First-principles data

[LAK] CrB-type yttrium monosilicide (space group Cmcm, orthorhombic) (remark: not checked against measurements): ρ₀λ product along a (constant mean free path approximation) = 59.2 ×10⁻¹⁶ Ω m², ρ₀λ product along b (constant mean free path approximation) = 33.7 ×10⁻¹⁶ Ω m², (ρ₀λ)_c, constant mean free path = 8.25 ×10⁻¹⁶ Ω m², ρλ averaged over directions at constant λ = 17.9 ×10⁻¹⁶ Ω m²
[r2SCAN] Ni2ScAl (space group Fm-3m), r2SCAN structure: ρλ at constant λ = 8.97 ×10⁻¹⁶ Ω m²
[r2SCAN] Ca2Os3B5 (space group C2, monoclinic), r2SCAN structure, axes b < c < a: constant-mean-free-path ρλ (harmonic mean over the three principal axes) = 25.6 ×10⁻¹⁶ Ω m²
[r2SCAN (VASP)] B2 RuGa (remark: not checked against measurements): ρλ at constant λ = 5.82 ×10⁻¹⁶ Ω m²
[HSE06] A15 Mo3Sn (space group Pm-3n, cubic) (remark: not checked against measurements): ρλ at constant λ = 9.92 ×10⁻¹⁶ Ω m²
[PBEsol] beta-LiPb, r2SCAN structure (remark: the lattice has imaginary phonons at 295 K in one or more functionals): ρλ at constant λ = 8.47 ×10⁻¹⁶ Ω m²
[PBEsol] K2SnBi (space group Pbcm, orthorhombic), r2SCAN structure, axes c < a < b (remark: without dispersion, so weakly bound layers or chains may lie too far apart): ρ₀λ product along a (constant mean free path approximation) = 329 ×10⁻¹⁶ Ω m², ρ₀λ product along b (constant mean free path approximation) = 219 ×10⁻¹⁶ Ω m², (ρ₀λ)_c, constant mean free path = 27.3 ×10⁻¹⁶ Ω m², constant-mean-free-path ρλ (harmonic mean over the three principal axes) = 67.9 ×10⁻¹⁶ Ω m²
[HSE06] Li2IrGa (space group F-43m, cubic), r2SCAN structure: ρλ at constant λ = 10.0 ×10⁻¹⁶ Ω m²
[HSE06] B2 MgTl, r2SCAN structure: ρλ at constant λ = 8.63 ×10⁻¹⁶ Ω m²
[HSE06] CaPd2P2 (space group I4/mmm, tetragonal), r2SCAN structure: ρ₀λ product along a (constant mean free path approximation) = 16.3 ×10⁻¹⁶ Ω m², (ρ₀λ)_c, constant mean free path = 9.84 ×10⁻¹⁶ Ω m², constant-mean-free-path ρλ (harmonic mean over the three principal axes) = 13.4 ×10⁻¹⁶ Ω m²
[r2SCAN+SOC] AlB2-type scandium diboride (remark: not checked against measurements): ρ₀λ product along a (constant mean free path approximation) = 9.98 ×10⁻¹⁶ Ω m², (ρ₀λ)_c, constant mean free path = 12.1 ×10⁻¹⁶ Ω m², ρλ averaged over directions at constant λ = 10.6 ×10⁻¹⁶ Ω m²
[r2SCAN] bcc molybdenum (remark: not checked against measurements): ρλ at constant λ = 6.23 ×10⁻¹⁶ Ω m²
[TASK] LiPdIn2 (space group Fm-3m, cubic) (remark: not checked against measurements): ρλ at constant λ = 11.6 ×10⁻¹⁶ Ω m²
[r2SCAN] Bi2PdO4 (space group I4cm), r2SCAN structure (remark: it has a gap, or nearly one, in some functional, so may be no metal): ρ₀λ product along a (constant mean free path approximation) = 76.6 ×10⁻¹⁶ Ω m², (ρ₀λ)_c, constant mean free path = 60.7 ×10⁻¹⁶ Ω m², constant-mean-free-path ρλ (harmonic mean over the three principal axes) = 70.5 ×10⁻¹⁶ Ω m²
[r2SCAN] ScNiSi3 (space group Cmmm), r2SCAN structure, axes c < a < b: ρ₀λ product along a (constant mean free path approximation) = 14.3 ×10⁻¹⁶ Ω m², ρ₀λ product along b (constant mean free path approximation) = 47.1 ×10⁻¹⁶ Ω m², (ρ₀λ)_c, constant mean free path = 15.2 ×10⁻¹⁶ Ω m², constant-mean-free-path ρλ (harmonic mean over the three principal axes) = 19.1 ×10⁻¹⁶ Ω m²
[LAK] La2Rh2In (space group P4/mbm, tetragonal), r2SCAN structure: ρ₀λ product along a (constant mean free path approximation) = 31.2 ×10⁻¹⁶ Ω m², (ρ₀λ)_c, constant mean free path = 15.4 ×10⁻¹⁶ Ω m², constant-mean-free-path ρλ (harmonic mean over the three principal axes) = 23.3 ×10⁻¹⁶ Ω m²
[r2SCAN+SOC] L12 NbRh3 (remark: not checked against measurements): ρλ at constant λ = 9.53 ×10⁻¹⁶ Ω m²
[r2SCAN+SOC] Mn5Si3-type Zr5Si3 (space group P63/mcm, hexagonal), r2SCAN structure: ρ₀λ product along a (constant mean free path approximation) = 32.4 ×10⁻¹⁶ Ω m², (ρ₀λ)_c, constant mean free path = 18.8 ×10⁻¹⁶ Ω m², constant-mean-free-path ρλ (harmonic mean over the three principal axes) = 26.1 ×10⁻¹⁶ Ω m²
[r2SCAN] LuNiP (space group P63/mmc, hexagonal), r2SCAN structure: ρ₀λ product along a (constant mean free path approximation) = 16.5 ×10⁻¹⁶ Ω m², (ρ₀λ)_c, constant mean free path = 16.1 ×10⁻¹⁶ Ω m², constant-mean-free-path ρλ (harmonic mean over the three principal axes) = 16.3 ×10⁻¹⁶ Ω m²
[r2SCAN+SOC] YCoGa5 (space group P4/mmm, tetragonal), r2SCAN structure: ρ₀λ product along a (constant mean free path approximation) = 14.0 ×10⁻¹⁶ Ω m², (ρ₀λ)_c, constant mean free path = 27.7 ×10⁻¹⁶ Ω m², constant-mean-free-path ρλ (harmonic mean over the three principal axes) = 16.8 ×10⁻¹⁶ Ω m²
[r2SCAN+SOC] Lu3Cu4Ge4 (space group Immm), r2SCAN structure, axes a < b < c: ρ₀λ product along a (constant mean free path approximation) = 21.6 ×10⁻¹⁶ Ω m², ρ₀λ product along b (constant mean free path approximation) = 31.2 ×10⁻¹⁶ Ω m², (ρ₀λ)_c, constant mean free path = 45.0 ×10⁻¹⁶ Ω m², constant-mean-free-path ρλ (harmonic mean over the three principal axes) = 29.9 ×10⁻¹⁶ Ω m²
[HSE06] Pd5Bi2 (space group C2/m), r2SCAN structure, axes b < c < a: constant-mean-free-path ρλ (harmonic mean over the three principal axes) = 18.2 ×10⁻¹⁶ Ω m²
[LAK] Zr5Pb3 (space group P63/mcm, hexagonal), r2SCAN structure: ρ₀λ product along a (constant mean free path approximation) = 37.8 ×10⁻¹⁶ Ω m², (ρ₀λ)_c, constant mean free path = 19.9 ×10⁻¹⁶ Ω m², constant-mean-free-path ρλ (harmonic mean over the three principal axes) = 29.1 ×10⁻¹⁶ Ω m²
[TASK] B2 MgAu (remark: not checked against measurements): ρλ at constant λ = 8.78 ×10⁻¹⁶ Ω m²